Relaxed structures from a DFT study of Ni on In's site at the In core of the 30° Shockley partial in InP (F-43m)

They can include metastable forms and reference structures, such as a clean host or a free molecule. Learned potentials proposed many of the starting structures, and made any amorphous part.

The defect in the dipole's cell (In287NiP288, charge -1, net moment 2 μB), relaxed in r2SCAN:
576
Lattice="22.3452 -20.4671 0.9988 21.172 20.4671 -0.9253 0 0 16.707" pbc="T T T"
P 13.004 9.796 -0.405
In 27.558 7.209 -0.261
P 27.514 9.77 -0.259
In 15.433 10.637 -0.274
In 29.909 10.637 -0.343
P 17.897 6.39 -0.227
P 25.146 6.37 -0.201
In 20.319 7.226 -0.194
P 20.285 9.783 -0.207
In 22.701 10.626 -0.205
P 15.463 13.198 -0.247
P 22.699 13.184 -0.163
In 17.887 14.045 -0.17
In 25.106 14.032 -0.199
P 17.961 16.603 -0.075
P 25.13 16.589 -0.113
In 20.383 17.469 -0.055
In 15.866 0.444 0.034
In 22.963 0.41 0.022
P 13.526 -0.479 0.141
In 28.046 -2.876 0.237
In 13.552 -3.036 0.294
P 30.53 -7.221 0.393
P 32.962 -3.725 0.376
In 11.178 -6.571 0.485
In 32.944 -6.295 0.487
P 11.229 -4.053 0.495
P 8.738 -7.285 0.62
In 6.347 -3.008 0.74
In 35.395 -2.924 0.852
P 6.393 -0.443 0.874
In 4.057 0.469 0.996
P 42.955 -0.439 1.102
In 40.556 0.424 1.169
P 4.406 3.004 1.247
P 35.586 -0.389 1.272
In 6.858 3.836 1.306
P 6.921 6.392 1.422
In 35.903 3.876 1.51
P 9.977 -0.638 1.633
P 35.962 6.431 1.554
In 9.36 7.212 1.618
P 11.894 2.923 1.719
P 33.503 3.116 1.676
In 31.141 7.272 1.689
P 31.13 9.823 1.727
In 11.794 10.683 1.666
P 31.164 -0.461 1.813
In 14.305 3.829 1.845
In 28.869 3.756 1.793
P 28.772 6.341 1.804
P 14.244 6.387 1.764
P 16.652 9.79 1.825
In 26.315 10.619 1.836
P 26.444 2.959 1.942
P 21.527 6.376 1.902
In 16.671 7.232 1.851
In 23.943 7.217 1.887
P 23.905 9.777 1.881
In 19.074 10.634 1.88
P 19.09 13.193 1.921
P 26.306 13.178 1.875
In 21.505 14.044 1.936
In 26.657 0.398 2
P 19.188 2.977 1.953
In 21.607 3.819 1.963
P 21.564 16.603 2.031
In 23.975 17.467 2.002
P 24.226 -0.432 2.093
In 12.247 0.411 2.143
In 19.359 0.427 2.133
P 16.954 -0.425 2.185
P 19.526 -17.483 2.298
In 21.931 -16.619 2.251
P 22.004 -14.06 2.336
In 24.419 -13.207 2.341
In 22.003 -6.385 2.337
P 21.942 -3.831 2.261
In 17.107 -2.98 2.299
In 24.36 -2.982 2.261
In 33.409 0.631 2.258
In 17.191 -13.197 2.396
P 17.201 -10.64 2.426
P 24.446 -10.648 2.372
In 19.609 -9.792 2.375
In 26.866 -9.797 2.416
P 19.589 -7.235 2.357
P 26.861 -7.241 2.384
In 14.753 -6.407 2.447
P 14.712 -3.848 2.409
P 29.245 -3.83 2.352
In 31.656 -2.894 2.408
In 29.282 -6.377 2.46
In 9.964 -3.104 2.478
P 31.727 -10.682 2.562
In 12.373 -9.828 2.564
P 12.358 -7.274 2.608
P 34.16 -7.213 2.602
In 7.534 -6.44 2.717
In 36.592 -6.392 2.829
P 7.56 -3.886 2.778
In 7.825 0.43 2.805
P 36.652 -3.834 2.921
In 39.095 -3.005 3.019
P 2.97 -0.439 3.103
P 39.347 -0.454 3.235
In 0.578 0.435 3.164
In 36.948 0.379 3.335
P 8.136 2.93 3.378
P 37.088 2.961 3.564
In 10.594 3.729 3.746
P 10.585 6.312 3.729
In 34.766 7.259 3.66
In 32.361 3.971 3.79
P 32.339 6.505 3.786
In 13.002 7.219 3.836
P 13.004 9.792 3.775
In 29.926 10.645 3.828
P 30.027 2.941 3.928
In 27.571 7.204 3.893
P 27.529 9.77 3.909
In 15.429 10.643 3.904
P 15.451 13.205 3.932
In 30.134 0.35 4.026
P 15.529 2.972 3.971
In 17.959 3.818 4.026
In 25.238 3.809 4.017
P 17.889 6.376 3.952
P 25.158 6.37 3.97
In 20.312 7.221 3.984
P 20.286 9.781 3.969
In 22.702 10.63 3.972
P 22.714 13.192 4.013
In 17.876 14.046 4.012
In 25.124 14.048 3.978
P 22.826 2.969 4.057
P 17.938 16.604 4.115
P 25.19 16.612 4.062
In 20.358 17.465 4.127
P 27.731 -0.456 4.183
P 20.604 -0.434 4.202
In 15.667 0.427 4.236
In 23.01 0.417 4.171
P 23.127 -17.474 4.338
In 25.547 -16.611 4.342
In 20.73 -2.986 4.343
In 18.306 -16.631 4.394
P 25.627 -14.054 4.434
In 20.791 -13.21 4.429
P 23.209 -7.242 4.435
In 18.381 -6.394 4.448
P 18.325 -3.838 4.379
P 25.568 -3.845 4.375
In 27.994 -2.992 4.409
P 13.226 -0.435 4.369
P 18.384 -14.067 4.472
In 28.052 -13.204 4.501
P 20.811 -10.649 4.462
P 28.091 -10.644 4.516
In 15.999 -9.803 4.525
In 23.226 -9.798 4.456
P 15.978 -7.249 4.518
In 25.631 -6.397 4.46
In 13.478 -2.988 4.476
P 13.601 -10.661 4.62
In 30.519 -9.789 4.63
P 30.533 -7.22 4.569
P 32.99 -3.729 4.551
In 11.115 -6.366 4.67
In 32.952 -6.305 4.663
P 11.06 -3.771 4.689
P 8.734 -7.264 4.795
In 6.433 -3 4.908
In 35.446 -2.97 5.025
P 6.736 -0.439 4.999
In 4.289 0.428 5.138
In 33.545 0.633 5.087
P 42.868 -0.441 5.292
In 40.471 0.427 5.371
P 4.444 2.983 5.413
P 35.806 -0.464 5.466
In 6.882 3.819 5.464
P 6.932 6.381 5.584
In 35.936 3.884 5.671
P 35.971 6.436 5.738
P 33.553 3.084 5.845
In 9.364 7.211 5.787
In 11.794 10.682 5.844
P 11.843 2.888 5.927
P 14.23 6.364 5.948
In 31.142 7.279 5.897
P 31.128 9.829 5.91
In 14.277 3.799 6.034
In 28.825 3.805 6.001
P 28.76 6.372 5.988
In 16.66 7.219 6.027
P 16.647 9.781 5.999
In 26.316 10.607 6.005
P 19.197 2.975 6.125
P 26.421 2.963 6.122
In 21.614 3.816 6.137
P 21.531 6.373 6.075
In 23.947 7.212 6.058
P 23.905 9.771 6.054
In 19.071 10.628 6.055
P 19.091 13.188 6.093
P 26.301 13.166 6.054
In 21.506 14.044 6.106
P 31.438 -0.394 6.165
P 21.57 16.604 6.195
In 23.98 17.477 6.158
P 16.979 -0.435 6.28
P 24.156 -0.447 6.299
In 19.379 0.424 6.263
In 26.553 0.408 6.261
In 21.913 -16.617 6.43
P 21.929 -3.839 6.449
In 24.346 -2.995 6.449
P 19.504 -17.481 6.475
P 21.996 -14.059 6.513
In 24.41 -13.199 6.52
P 24.444 -10.642 6.548
P 19.582 -7.238 6.543
In 21.995 -6.393 6.52
P 14.713 -3.858 6.535
P 29.257 -3.817 6.531
In 17.107 -2.988 6.454
In 17.199 -13.195 6.574
P 17.201 -10.639 6.611
In 19.608 -9.794 6.557
In 26.868 -9.794 6.597
P 26.865 -7.237 6.562
In 14.759 -6.414 6.605
In 29.291 -6.374 6.638
In 31.681 -2.907 6.574
In 12.108 0.404 6.565
P 31.728 -10.683 6.737
In 12.373 -9.832 6.701
P 12.361 -7.28 6.698
P 34.157 -7.214 6.785
In 7.528 -6.457 6.904
In 9.929 -3.104 6.918
In 36.589 -6.394 7.022
P 7.529 -3.907 6.998
P 36.639 -3.837 7.136
In 39.076 -2.99 7.211
P 2.997 -0.427 7.191
In 7.683 0.447 7.232
In 0.597 0.435 7.28
P 39.281 -0.436 7.461
In 36.877 0.454 7.602
P 8.091 2.967 7.581
P 9.935 -0.629 7.743
P 37.085 3.008 7.761
In 34.755 7.271 7.839
In 10.563 3.749 7.943
P 10.575 6.327 7.909
In 32.366 3.87 7.954
P 32.353 6.434 7.958
In 12.997 7.226 8.014
P 13.002 9.798 7.956
In 29.91 10.634 8.009
P 15.56 2.976 8.143
P 29.994 2.987 8.116
P 17.898 6.388 8.126
In 27.556 7.204 8.086
P 20.286 9.781 8.145
P 27.515 9.765 8.09
In 15.432 10.638 8.081
In 22.701 10.624 8.147
P 15.461 13.199 8.111
In 30.179 0.437 8.223
P 22.817 2.964 8.241
In 17.977 3.835 8.197
In 25.228 3.809 8.212
P 25.146 6.367 8.151
In 20.32 7.224 8.159
P 22.699 13.183 8.189
In 17.885 14.047 8.184
In 25.107 14.03 8.152
P 25.131 16.587 8.239
P 27.78 -0.438 8.345
P 17.958 16.605 8.281
In 20.381 17.47 8.3
P 20.543 -0.433 8.394
In 15.871 0.442 8.389
In 22.953 0.41 8.378
P 23.134 -17.476 8.502
In 25.556 -16.614 8.5
In 20.708 -2.985 8.524
P 13.53 -0.479 8.494
In 18.316 -16.623 8.582
P 25.63 -14.057 8.6
In 20.794 -13.207 8.61
P 20.817 -10.648 8.64
In 23.23 -9.797 8.636
P 23.215 -7.241 8.612
In 18.364 -6.39 8.629
In 25.635 -6.392 8.638
P 18.298 -3.833 8.56
P 25.577 -3.839 8.553
In 13.553 -3.036 8.648
In 28.001 -2.98 8.592
P 18.387 -14.061 8.653
In 28.058 -13.219 8.668
P 28.091 -10.655 8.692
In 15.982 -9.799 8.704
P 15.956 -7.24 8.7
P 30.527 -7.226 8.749
P 32.966 -3.733 8.737
P 13.573 -10.635 8.799
In 30.517 -9.795 8.807
In 11.178 -6.572 8.838
In 32.945 -6.31 8.846
P 11.23 -4.054 8.849
P 8.739 -7.288 8.972
In 6.347 -3.008 9.092
In 35.404 -2.92 9.214
P 6.393 -0.443 9.227
In 4.058 0.469 9.348
P 42.944 -0.437 9.456
In 40.542 0.423 9.524
P 35.585 -0.387 9.644
P 4.406 3.004 9.601
In 6.858 3.837 9.66
P 6.921 6.393 9.776
In 35.911 3.879 9.876
P 35.964 6.433 9.912
P 9.978 -0.638 9.986
In 9.36 7.213 9.972
In 11.791 10.692 10.026
P 11.895 2.923 10.072
P 33.514 3.106 10.058
P 14.246 6.386 10.118
In 31.147 7.274 10.051
P 31.131 9.825 10.081
In 14.307 3.829 10.198
In 28.833 3.812 10.237
P 28.763 6.378 10.172
In 16.672 7.231 10.204
In 23.943 7.216 10.243
P 16.654 9.789 10.178
P 23.905 9.776 10.233
In 19.076 10.633 10.233
In 26.315 10.619 10.186
P 26.306 13.178 10.226
P 19.19 2.975 10.307
P 26.429 2.965 10.306
In 21.608 3.816 10.322
P 21.528 6.374 10.255
P 19.091 13.192 10.274
In 21.506 14.044 10.288
P 31.222 -0.441 10.384
In 26.592 0.41 10.439
P 21.564 16.603 10.383
In 23.975 17.467 10.354
P 16.959 -0.425 10.541
P 24.184 -0.441 10.467
In 12.249 0.411 10.497
In 19.366 0.425 10.494
In 21.928 -16.621 10.604
P 21.933 -3.836 10.617
In 24.35 -2.991 10.628
P 19.522 -17.484 10.652
P 22.002 -14.062 10.69
In 24.417 -13.209 10.696
P 24.444 -10.651 10.726
In 19.608 -9.794 10.73
P 19.585 -7.238 10.712
P 26.855 -7.246 10.74
In 21.998 -6.39 10.694
P 29.229 -3.836 10.716
In 17.108 -2.98 10.654
In 17.193 -13.197 10.752
P 17.2 -10.641 10.78
In 26.865 -9.802 10.772
In 14.754 -6.406 10.802
In 29.277 -6.387 10.818
P 14.713 -3.847 10.763
In 9.965 -3.104 10.831
In 31.646 -2.932 10.764
In 33.474 0.644 10.76
P 31.726 -10.679 10.918
In 12.374 -9.825 10.92
P 12.359 -7.272 10.963
P 34.152 -7.199 10.971
In 7.534 -6.44 11.069
P 7.561 -3.886 11.13
In 36.59 -6.389 11.188
In 7.825 0.43 11.157
P 36.646 -3.832 11.286
In 39.092 -3.004 11.377
P 2.969 -0.439 11.454
In 0.578 0.435 11.514
P 39.342 -0.454 11.598
In 36.944 0.38 11.715
P 8.136 2.931 11.732
P 37.094 2.962 11.927
In 34.769 7.262 12.019
In 10.594 3.729 12.099
P 10.585 6.313 12.082
P 32.342 6.513 12.148
P 13.004 9.793 12.129
In 32.364 3.98 12.166
In 13.002 7.22 12.188
In 29.927 10.65 12.182
P 15.53 2.972 12.324
P 30.025 2.969 12.318
P 17.89 6.375 12.305
P 25.155 6.374 12.327
In 20.313 7.221 12.338
In 27.562 7.225 12.266
P 20.288 9.78 12.322
P 27.525 9.787 12.267
In 15.431 10.643 12.257
In 22.704 10.63 12.325
P 15.452 13.205 12.286
In 25.125 14.047 12.33
P 22.824 2.968 12.417
In 17.96 3.818 12.38
In 25.233 3.813 12.396
P 22.715 13.192 12.365
In 17.878 14.044 12.364
P 25.191 16.612 12.414
P 17.94 16.602 12.468
In 20.36 17.465 12.48
P 20.609 -0.432 12.569
P 27.734 -0.444 12.57
In 15.668 0.426 12.59
In 23.018 0.417 12.566
In 30.133 0.389 12.577
P 23.128 -17.474 12.69
In 25.548 -16.61 12.695
P 18.326 -3.837 12.735
P 25.569 -3.841 12.735
In 20.731 -2.984 12.703
P 13.226 -0.435 12.723
In 18.311 -16.629 12.751
P 18.386 -14.065 12.828
P 25.628 -14.053 12.789
In 20.792 -13.208 12.784
P 20.813 -10.648 12.817
In 23.227 -9.796 12.811
P 23.21 -7.24 12.79
In 18.383 -6.392 12.804
In 25.631 -6.393 12.818
In 13.479 -2.987 12.83
In 27.992 -2.981 12.787
In 28.053 -13.202 12.856
P 28.092 -10.641 12.873
In 16.001 -9.801 12.881
P 15.979 -7.247 12.873
P 30.531 -7.212 12.927
P 32.961 -3.682 12.935
P 13.603 -10.658 12.976
In 30.519 -9.782 12.986
In 11.116 -6.363 13.025
In 32.94 -6.269 13.03
P 11.06 -3.769 13.042
P 8.734 -7.26 13.148
In 6.434 -3 13.26
In 35.436 -2.952 13.384
P 6.737 -0.439 13.351
In 4.289 0.428 13.49
P 42.874 -0.442 13.645
In 33.476 0.625 13.597
In 40.481 0.428 13.725
P 35.785 -0.45 13.845
P 4.444 2.983 13.766
In 6.883 3.82 13.817
P 6.933 6.382 13.938
In 35.94 3.887 14.033
P 35.975 6.44 14.095
In 9.364 7.213 14.14
P 33.557 3.109 14.221
In 11.792 10.689 14.194
P 11.843 2.888 14.279
P 14.231 6.363 14.299
P 28.758 6.386 14.348
In 31.137 7.291 14.257
P 31.128 9.839 14.264
In 14.277 3.798 14.386
In 28.841 3.819 14.418
P 21.53 6.375 14.43
In 16.66 7.219 14.38
In 23.946 7.216 14.417
P 16.649 9.78 14.352
P 23.904 9.774 14.41
In 19.072 10.627 14.408
In 26.314 10.614 14.365
P 19.093 13.187 14.446
P 26.3 13.172 14.41
P 19.196 2.976 14.48
P 26.433 2.966 14.481
In 21.613 3.818 14.497
In 21.508 14.043 14.459
P 21.572 16.603 14.547
In 23.982 17.476 14.511
P 16.977 -0.434 14.636
In 19.376 0.426 14.623
P 24.214 -0.428 14.676
In 26.642 0.412 14.71
P 19.509 -17.48 14.83
In 21.917 -16.615 14.784
P 21.94 -3.83 14.805
In 17.108 -2.987 14.809
In 24.358 -2.979 14.815
P 31.339 -0.248 14.785
P 21.999 -14.056 14.867
In 17.201 -13.19 14.929
In 24.413 -13.194 14.874
P 24.448 -10.637 14.902
In 19.612 -9.789 14.912
P 19.588 -7.232 14.898
P 26.872 -7.226 14.917
In 22.002 -6.384 14.877
P 14.714 -3.856 14.889
P 29.268 -3.797 14.891
In 12.107 0.404 14.918
P 17.204 -10.634 14.966
In 26.87 -9.784 14.952
In 14.76 -6.413 14.96
In 29.294 -6.35 14.995
In 31.655 -2.778 14.959
P 31.729 -10.681 15.09
In 12.375 -9.829 15.056
P 12.362 -7.278 15.052
P 34.155 -7.206 15.134
In 7.528 -6.455 15.258
In 9.928 -3.103 15.271
In 36.588 -6.391 15.373
P 7.529 -3.905 15.351
P 36.639 -3.836 15.484
P 3.001 -0.427 15.544
In 39.077 -2.992 15.562
In 0.602 0.436 15.632
In 7.682 0.447 15.585
P 39.3 -0.44 15.815
P 8.091 2.967 15.934
In 36.9 0.446 15.954
P 9.934 -0.628 16.097
P 37.095 3.003 16.115
In 34.741 7.26 16.192
In 10.562 3.748 16.296
In 32.286 3.847 16.299
P 10.575 6.326 16.261
P 32.339 6.423 16.309
P 29.992 2.785 16.422
In 12.997 7.224 16.364
P 15.558 2.978 16.497
P 22.819 2.966 16.595
In 17.974 3.837 16.551
In 25.235 3.809 16.564
P 20.549 -0.43 16.747
P 28.075 -0.329 16.705
Ni 30.22 0.517 16.692
P 23.136 -17.475 16.856
In 18.321 -16.619 16.937
In 25.558 -16.613 16.854
P 18.301 -3.832 16.913
P 25.621 -3.8 16.905
In 20.711 -2.982 16.877
P 18.392 -14.057 17.007
P 25.631 -14.056 16.953
In 20.798 -13.201 16.964
In 28.06 -13.216 17.022
P 28.093 -10.652 17.045
P 20.824 -10.641 16.994
In 23.238 -9.783 16.99
P 23.233 -7.224 16.966
In 18.365 -6.39 16.982
In 25.654 -6.358 16.991
In 15.979 -9.801 17.058
P 15.956 -7.241 17.054
P 13.571 -10.642 17.152
In 30.518 -9.79 17.159
